| crystal | space group | case | theory | remark | result |
|---|---|---|---|---|---|
| InGaZnO4 (indium gallium zinc oxide) | P2/m, #10 | N(O)-Si(Ga) pair, cation-ordered cell, O site with 2 Ga + 2 Zn neighbours and average bond length 2.03 Å, M = 1 μB at charge +1, M = 0 μB at charge 0 | DFT-HSE06 | - | donor level (+1/0) above Ev 1.52 eV; donor level (+1/0) below Ec 1.50 eV |
| alpha-gallium sesquioxide | - | La(Ga), charge state 0, optimized geometry with off-center La, 1E20 defects/cc | r2SCAN + T-matrix and Boltzmann transport | this method missed its lab check; the change in the bonds probably reaches beyond the atoms calculated | avg. phonon-defect scattering rate (ΔM only, f = 1.5 THz) 0.30 ns⁻¹; avg. phonon-defect scattering rate (ΔM only, f = 2 THz) 1.3 ns⁻¹; avg. phonon-defect scattering rate (ΔM only, f = 3 THz) 19 ns⁻¹; avg. phonon-defect scattering rate (ΔM only, f = 4 THz) 50 ns⁻¹; avg. phonon-defect scattering rate (ΔM only, f = 6 THz) 30 ns⁻¹; avg. phonon-defect scattering rate (ΔM only, f = 8 THz) 30 ns⁻¹ |
| amorphous InZnO_x (In/Zn = 1/2) | - | O atom (bonded to 1 In and 3 Zn; 2.86 Å from the defect) at an O vacancy holding two H (charge +2; as one H on metal and a hydroxyl; the missing O was bonded to 2 In and 1 Zn; nearest metals Zn at 1.9 Å, In at 2.0 Å, In at 2.0 Å, In at 3.2 Å and Zn at 3.9 Å) | DFT-r2SCAN | such values missed their lab check; a learned potential made the glass; the sign means little, as η is near 1 | C_Q (e²qQ/h) of ¹⁷O -2.07 MHz; asymmetry parameter of the nuclear quadrupole interaction 0.94 |
| a-HfO2 (6.7 OH/nm²) | - | surface Hf atom (bonded to 6 O, and to N of the adsorbate; 3.1 Å below the adsorbate-free surface's top heavy atom) beside the adsorbed product of the step O-H* + O-Hf(NMe2)3* → (O)2Hf(NMe2)2* + HNMe2 (earlier: Hf(NMe2)4 binds at O-H and loses NMe2 as HNMe2), areal coverage of 0.84 per square nanometer | r2SCAN on r2SCAN+rVV10 geometries | one small patch, and a learned potential made the glass; the product may have lower forms | initial-state Bader charge of Hf (no core hole) 2.64 e; Bader atomic charge q(Hf) in the core-hole final state, hole charge counted 2.77 e |
| Ti in place of Co at the Σ9 (CSL) (221)[1-10] symmetric tilt GB of fluorite CoSi2 | - | one segregated atom for every 1.27 nm² of boundary | RPBE | not checked against measurements; the solute relaxes over 1 Å off that site | segregation energy from its most stable form, off the lattice sites beside an empty Co site, in bulk CoSi2 (negative if bound) (most stable site) -1.96 eV |
| gaseous Co(acac)I | - | acac: acetylacetonate | ωB97M-V//ωB97X-D3(BJ) | - | 2S+1 (ground state) 4 |
| amorphous GaZnO_x (Ga/Zn = 5/1) | - | O atom (bonded to 2 Ga and 1 Zn; 1.90 Å from the defect) at interstitial H (charge -1; as a hydroxyl; nearest metals Ga at 2.3 Å, Ga at 2.3 Å, Zn at 3.0 Å, Ga at 3.0 Å and Ga at 3.1 Å) | HSE06 on r2SCAN geometries | such values missed their lab check; a learned potential made the glass; the structure isn't a minimum in HSE06; metals trap two of the electrons | C_Q (e²qQ/h) of ¹⁷O 6.37 MHz |
| bare anatase-phase TiO2 (101) substrate | - | C atom (bonded to H and 2 C; one of 5 alike) of intact adsorbed aniline, areal coverage of 0.86 per square nanometer | HSE06 ΔSCF on r2SCAN+rVV10 geometries | - | EB(C 1s) (adsorbate-free surface E_vac = 0, calibrated to one experimental line) 290.12 eV |
| O vacancy with added H near the interface of orthorhombic Hf0.5Zr0.5O2(100) on amorphous SiO2 | - | within orthorhombic-phase Hf0.5Zr0.5O2 at a distance of 1.8 Å from interface 2 | DFT-HSE06 | one site in one model; shallow levels aren't counted; the passivant doesn't stay bonded at the defect; its depth differs with its charge | lowest-energy charge state with the Fermi level at the valence-band maximum of orthorhombic Hf0.5Zr0.5O2 3 e; favoured charge state with the Fermi level at the conduction band edge of orthorhombic Hf0.5Zr0.5O2 -1 e |
| Zn2SnO4 | P4122 | interstitial Mo | DFT-r2SCAN | the spin is unsure; a lower state may be missing | unpaired-spin count for q = +6 0.0; unpaired-spin count for q = +5 1; m_loc(Mo), q = +5, PAW-sphere projection 0.85 μB |
| C adsorbed on the Si-terminated (112) surface of tetragonal WSi2 with 4.8 preadsorbed F atoms per nm² | - | in-plane cell area 1.24 nm² | RPBE//rev-vdW-DF2 | the same calculation in rev-vdW-DF2 missed its lab check on clean surfaces; the surface itself rearranges | E_form using CH4 gas and H2 gas as references 2.68 eV; E_ads − E_ads(clean surface), positive if weaker 0.22 eV |
| neutral Si–O bond hydrolysis in SiF3–OSiH3 (SiO2 cluster model) in water | - | associative mechanism, in pure water, 6 extra water molecules treated explicitly | ωB97M-V/C-PCM//B3LYP-D4 | this method missed its lab check; rough, as its top isn't a saddle | largest free energy barrier at 25 °C measured from the reactants or any preceding on- or off-pathway minimum 33.6 kJ mol⁻¹; base-10 logarithm of the per-bond Eyring rate (s⁻¹) in neat water at 25 °C 6.9 |
| Si–N bond-breaking reaction of Si(NH2)3-N(SiH3)2 (a cluster representing silicon nitride) with HF and H3PO4 in water | - | associative mechanism, 3 additional explicit waters, preformed etchant complex at 1 mol/L | ωB97M-V/SMD//B3LYP-D4 | this method missed its lab check | apparent electronic barrier of the third transition state from the separated reactants, Si-O forms and H transfer -145.4 kJ mol⁻¹ |
| (100) surface of HfF4 with one extra HfF4 unit | - | reaction Hf(HCOO)2* + F* + HCOOH(g) → Hf(HCOO)3* + HF(g) at the added Hf atom (originally bonded to 6 F), surface area of 1.52 nm² per cell | RPBE//r2SCAN+rVV10 | not checked against measurements | ΔE_rxn for the ligand-uptake step -0.06 eV |
| (101) surface of α-cristobalite SiO2 with a single-silanol density of 4.9 nm⁻² | - | C atom (in a molecule with no bond to the surface; bonded to 3 H and C; one of 3 alike) of intact adsorbed (3-aminopropyl)triethoxysilane, areal coverage of 0.61 per square nanometer | PBEsol ΔSCF on r2SCAN+rVV10 geometries | not checked against measurements | core-level C 1s binding-energy shift (relative to C bonded to 3 H and C in gaseous APTES) -0.18 eV |
| monoclinic HfO2(001)/amorphous SiO2 stack | - | O atom (bonded to 4 Hf at 2.14 to 2.31 Å; 2.3 Å from the defect's centre; 5.2 Å into the monoclinic HfO2 from the interface) at an O vacancy (charge +1; spin moment 1 μB; 5.9 Å into the monoclinic HfO2 from the interface) in a stack | r2SCAN ΔSCF on HSE06 geometries | atoms' shifts narrowly missed their lab check; one small model of the interface; the mean of any spin-split line | O 1s binding energy shift with respect to the same atom without the defect 0.45 eV |
| zinc-blende ZnS | F-43m | K on Zn's site, with the pure elements as reservoirs | rev-vdW-DF2 with HSE06 band edges | not converged with the cell's size; not checked against measurements | formation energy for EF in the middle of the band gap 1.53 eV; stable charge state q at midgap EF -1 e |
| amorphous Ta39Al14N47 with one Ta atom replaced by Pd | - | mean of the per-site values | RPBE on r2SCAN geometries | not checked against measurements; a learned potential made the glass; some hops differ from the host atom's; some hops don't start from their lowest state; sites were chosen for an easy hop of the host's atom | solute–vacancy binding energy for an adjacent Ta vacancy (positive = attraction) -0.56 eV; ΔQ relative to Ta self-diffusion (ΔEm − Eb, vacancy mechanism, Eb > 0 for attraction) -0.43 eV |
| an extra K atom in amorphous HfSiO4 | - | charge +1, mean over cells | DFT-r2SCAN | a learned potential made the glass | Bader charge of K at the transition state of migration 0.84 e; net spin moment at the transition state of migration 0.0 μB; first-neighbor distance of K at the saddle point for migration 2.37 Å; saddle-point strain energy of the amorphous network during migration 1.25 eV |
| reaction Ru(CH2CHCH2)2(cod)* → Ru(cyclo[CCH2CH2CHCHCH2CH2CH])(CH2CHCH2)2* + H* on Ru(0001) precovered with 7.5 NH per nm² | - | 1.59 nm² cell, cod: 1,5-cyclooctadiene | optB88-vdW//rev-vdW-DF2 | the same calculation in rev-vdW-DF2 missed its lab check on clean surfaces' barriers; the layer has a lower arrangement that the search missed; it binds differently on the clean surface | coverage-induced shift of the transition-state energy from its clean-surface value, both relative to the gas phase 1.02 eV |
| clean Rh(111) | - | ordered monolayer of the carboxylic acid C12H24O2 (R-COOH → RCOO* + ½ H2, R = undecyl), Γ = 4.02 molecules nm⁻², 1/cell | optB88-vdW on rev-vdW-DF2 geometries | not checked against measurements; noisy by about 0.05 eV | substrate work function before coating 5.46 eV |
| tetragonal strontium titanium trioxide | - | Os(Ti), total magnetization (μB): 1 for q = +3, 2 for q = +2 | r2SCAN + one-dimensional multiphonon theory with HSE06 coupling | the carrier changes its orbital on the way; depends on the cell's size; may include a distortion of the host itself; from an extrapolated curve; other routes probably dominate; such values missed their lab check badly, and real capture can be far faster | electron-capture cross section of the +3 charge state at room temperature, direct multiphonon process 7.5e-18 cm² |
| substitutional hydrogen impurity on a host site 4.6 Å below the stepped (211) face of iridium | - | H at the side of the vacancy, vacancy formation included | RPBE on rescaled rev-vdW-DF2 geometries | the same calculation in rev-vdW-DF2 missed its lab check on pure metals | H-for-Ir substitution energy vs. ½ H2(g) and bulk Ir 1.91 eV |
| hydrogen-passivated germanium (001) surface with 2×1 periodicity | - | reaction Si2H6(g) + H* → Si2H5* + H2(g) (exchange with a surface group; the molecule's Si atom gives one of its own H atoms to the leaving group, and takes the surface's) at a surface Ge atom, A = 2.56 nm² per surface cell | rev-vdW-DF2//r2SCAN+rVV10 | not checked against measurements | adsorption energy before reaction (negative if bound) -0.34 eV; overall reaction energy, from separated reactants to separated products -0.49 eV; ΔE_rxn from the separated reactants to the adsorbed products, prior to desorption -0.53 eV; E_des (product) 0.05 eV |